{"formula": "Sn5Mg3O8", "sg": "Cmm2", "case": "nanosheet, 2 layers thick", "xc": "HLE17", "remark": "doubtful", "hole eff. mass (directional harmonic avg.) [m₀]": 1.626}
{"formula": "La2BaO2(101) surface", "sg": "I4/mmm", "case": "12.2 Å thick film", "xc": "r2SCAN meta-GGA", "near-Fermi-level density of states (DOS, window half-width ≈ 0.2 eV) [states/eV per atom]": 0.926}
{"formula": "La3YGa4", "sg": "P4/mmm", "case": "neutral La vacancy (8-fold site), 32-atom cell", "xc": "DFT-LDA", "near-Fermi-level density of states (DOS, window half-width ≈ 0.4 eV) [states/eV per atom]": 0.677}
{"formula": "MgCd2Cl6", "sg": "C2/m", "case": "sheet, 2 layers", "xc": "HSE06+D3", "calculated direct band gap [eV]": 5.454}
{"formula": "VMg2O4", "sg": "Fd-3m", "case": "Pd atom occupying a vanadium lattice site (Pd_V), substituted fraction x = 1/4", "xc": "DFT (PBEsol)", "remark": "doubtful", "near-Fermi-level density of states (DOS, window half-width ≈ 0.4 eV) [states/eV per atom]": 0.358, "total magnetization of the cell [μB]": 3.205, "largest atomic spin magnetic moment [μB]": 1.126}
{"formula": "Mg2GaAl2InO8", "sg": "Cm", "xc": "r2SCAN meta-GGA", "electron effective mass [m₀]": 0.32}
{"formula": "La3NTeSe", "sg": "P21/m", "case": "(010) surface, 8.4 Å film", "xc": "optB88-vdW", "calculated band gap [eV]": 0.00}
{"formula": "TaRuCoAl", "sg": "F-43m", "case": "Ir substituting for Co, 1 in 8", "xc": "mBEEF", "near-Fermi-level density of states (DOS, window half-width ≈ 0.4 eV) [states/eV per atom]": 0.315, "spin polarization P close to the Fermi level [%]": 96.51, "total magnetization of the cell [μB]": 7.994, "largest atomic spin magnetic moment [μB]": 1.468}
{"formula": "Al5W", "sg": "P6_322", "case": "Ba atom occupying a W lattice site (Ba_W), substituted fraction x = 1/8", "xc": "HSE06 hybrid DFT", "near-Fermi-level density of states (DOS, window half-width ≈ 0.4 eV) [states/eV per atom]": 0.260}
{"formula": "ZrMnGa5", "sg": "P4/mmm", "case": "neutral Zr-on-Ga antisite (11-fold site), 28-atom cell, from the pure elements", "xc": "HSE06 hybrid DFT", "remark": "doubtful: it includes the strain energy of another functional's geometry", "defect formation enthalpy ΔH_f [eV]": 0.44}
{"formula": "AgAuPdY", "sg": "I-4m2", "xc": "SevenNet-0 (machine-learned potential)", "remark": "doubtful: it relaxed to a cell whose proportions differ from the given one's by over 8%", "elastic modulus C44 [GPa]": 24.66, "Voigt-Reuss-Hill Poisson ratio ν_VRH": 0.422, "polycrystalline P-wave velocity [km s⁻¹]": 3.182, "aggregate shear-wave velocity V_S [km s⁻¹]": 1.170, "elastic-constant Debye temperature T_D [K]": 146.6}
{"formula": "GaIn2Sc2N5(100) surface", "sg": "C2/m", "case": "18.4 Å thick film", "xc": "PET-OMat-S+D3(BJ) (machine-learned potential)", "surface energy [J/m2]": 2.75}